First-principles data

Ca7WO7 (P4/nmm) by r2SCAN -> magnetization M 0.00 μ_B/atom
Ge2NbOF7 (P2_1) by r2SCAN+rVV10 -> magnetization M 0.00 μ_B/atom
MgCu2SiS4 (Pmn2_1) by HSE06 -> magnetization M 0.00 μ_B/atom
ReSiP (P3m1) by r2SCANh -> magnetization M 0.00 μ_B/atom
AgGaV2O7 (C2) by HSE06 -> magnetization M 0.00 μ_B/atom
NaSnSb2 (I-42d) by r2SCAN -> magnetization M 0.00 μ_B/atom
Li2Rh3Sn (P-3m1) by r2SCAN+rVV10 -> magnetization M 0.00 μ_B/atom
ytterbium titanium oxide (YbTi8O6) (C2/m) by r2SCAN (remark: the magnetic order is undecided) -> magnetization M 0.00 μ_B/atom
Heusler TiMnCo2 (Fm-3m) by r2SCAN -> magnetization M 1.25 μ_B/atom
rhombohedral Sb2Se3 by r2SCAN+rVV10 -> magnetization M 0.00 μ_B/atom
scandium nickel arsenide (Sc2NiAs) (Cmcm) by r2SCAN -> magnetization M 0.00 μ_B/atom
aluminum tungsten oxide (Al2WO6) (P321) by r2SCAN -> magnetization M 0.00 μ_B/atom
Pb2Ca3As2Se2 (P-3m1) by r2SCAN+rVV10 -> magnetization M 0.00 μ_B/atom
Pd2SeBr2 (I-4m2) by r2SCAN -> magnetization M 0.00 μ_B/atom
PdAs3 (Im-3) by PBEsol -> magnetization M 0.00 μ_B/atom
barium cobalt ruthenium oxide (Ba2CoRuO6) (P6_3/mmc) by r2SCAN -> magnetization M 0.00 μ_B/atom